Simulation summary

[GW (G₀W₀@r²SCAN)] In3Ga3PAs5 in Pm, neutral antisite In on the Ga sublattice (site 2 of 3), 24-atom cell: calculated widest gap near the Fermi level = 0.957 eV, calculated gap between filled and empty levels = 0.957 eV
[r2SCAN] MgCdTe2 (magnesium cadmium telluride) in Cm, Zn on the Cd site (site 1 of 2), 1 in 12: calculated widest gap near the Fermi level = 2.048 eV, calculated gap between filled and empty levels = 2.048 eV
[HSE06] SnSSe, Bi substituting for S in a sheet, 1 in 12: calculated widest gap near the Fermi level = 0.816 eV, calculated gap between filled and empty levels = 0.816 eV, net spin moment of the cell = 1 μB, largest spin moment on one atom = 0.339 μB
[HSE06] Cd5HgTe6 (cadmium mercury telluride) in R3: calculated widest gap near the Fermi level = 1.232 eV, calculated gap between filled and empty levels = 1.232 eV